Task: estimate the DFT (PBEsol) result for YLa3O6 [P3m1].
Answer: volume 15.3 Å³ per atom

Q: What does SevenNet-l3i5 (machine-learned potential) give for ordered GaAs0.25P0.75 [P-43m]?
A: The volume is 21.4 Å³ per atom.